First-principles data

Compound; Space group; Method; Result
Ca2MgRh4P3; No. 115; DFT (r2SCAN); "free-carrier plasma energy without interband screening 3.46 eV; lowest principal unscreened plasma frequency 3.27 eV; lowest-energy plasmon 18.12 eV; plasmonic quality factor −ε1/ε2 at 633 nm 0.07; αs (opaque sample) 44 %; daylight transmittance of a 10 nm film 27 %"
MgMo6S8; No. 148; DFT (r2SCAN); "free-carrier plasma energy without interband screening 1.75 eV; lowest principal unscreened plasma frequency 1.66 eV; lowest-energy plasmon 21.88 eV; αs (opaque sample) 61 %; daylight transmittance of a 10 nm film 27 %; spectral width of the indefinite-permittivity range 0.00 eV"